Computed values

r2SCAN + SOC gives Cu4TiTe4 (I-42m) (remark: The undoped crystal's own electrons and holes change the coefficient by 10 μV/K or more up to 10¹⁹ per cm³ at 900 K, and the second set's often at heavier doping and lower temperature too. Those values hang on the gap, and on giving electrons and holes the same relaxation time. r2SCAN usually makes a gap too narrow. HSE06 gives these bands a gap of 1.47 eV) an intrinsic a-axis conductivity normalised by the relaxation time τ at 600 K of 0.00065 ×10¹⁸ per Ω m s, an intrinsic a-axis conductivity normalised by the relaxation time τ at 900 K of 0.030 ×10¹⁸ per Ω m s, a ratio of c-axis electrical conductivity to relaxation time at 600 K without doping of 0.00065 ×10¹⁸ per Ω m s and a ratio of c-axis electrical conductivity to relaxation time at 900 K without doping of 0.031 ×10¹⁸ per Ω m s.